H-terminated 4H-SiC(000-1) (one H per top C) with 6.1 H per nm² replaced by I, removal of one surface atom as SiI4(g), 0.98 nm² slab cell by rev-vdW-DF2//r2SCAN+rVV10 (remark: not checked against measurements; an upper bound; on the hexagonally stacked one of this polytype's two terraces) -> minimum removal energy over the sites sampled, any ligands coming from the surface 4.16 eV
cubic TaN(100) + 20.8 F/nm² (adsorbed on the bare surface), removal of one surface atom as TaF2(g), 0.77 nm² slab cell by rev-vdW-DF2//r2SCAN+rVV10 (remark: not checked against measurements; a rebuilt layer, which a real surface needn't reach; an upper bound; r2SCAN+rVV10's magnetism here may be an artefact; the slab may be too thin; the starting surface has a lower form) -> minimum removal energy over the sites sampled, any ligands coming from the surface 5.69 eV
initially bare Nb(110), after adsorbing 3.3 O per nm², removal of one surface atom as NbO2(g), 0.92 nm² cell by r2SCAN+rVV10 (remark: not checked against measurements; an upper bound) -> minimum removal energy over the sites sampled, any ligands coming from the surface 9.84 eV
initially bare ZrN(100) after substitution of 9.5 N per nm², each by 2 O, removal of one surface atom as ZrO2(g), 0.84 nm² slab cell by RPBE//r2SCAN+rVV10 (remark: not checked against measurements; a rebuilt layer, which a real surface needn't reach; an upper bound; the slab may be too thin) -> minimum removal energy over the sites sampled, any ligands coming from the surface 7.14 eV
H-covered GaAs(110) at a coverage of 4.4 H atoms/nm², starting from the clean surface, removal of one surface atom as GaH(g), 1.35 nm² slab cell by HSE06//r2SCAN+rVV10 (remark: not checked against measurements; an upper bound) -> minimum removal energy over the sites sampled, any ligands coming from the surface 4.04 eV
HBr/anatase-TiO2(001) (coverage 3.1 nm⁻², clean starting surface), removal of one surface atom as H2O(g), 1.28 nm² slab cell by RPBE//r2SCAN+rVV10 (remark: not checked against measurements; a rebuilt layer, which a real surface needn't reach; an upper bound; the starting surface has a lower form) -> minimum removal energy over the sites sampled, any ligands coming from the surface 0.36 eV
initially bare Au(100), after adsorbing 0.7 H per nm², removal of one surface atom as Au(g), 1.34 nm² cell by rev-vdW-DF2//r2SCAN+rVV10 (remark: not checked against measurements; an upper bound) -> minimum removal energy over the sites sampled, any ligands coming from the surface 3.95 eV
initially unpassivated, dimerized germanium (100) in the buckled p(2×2) structure, after adsorbing 9.4 iodine atoms per nm², removal of one surface atom as GeI2(g), 1.28 nm² slab cell by RPBE//r2SCAN+rVV10 (remark: not checked against measurements; a rebuilt layer, which a real surface needn't reach; an upper bound) -> minimum removal energy over the sites sampled, any ligands coming from the surface 0.13 eV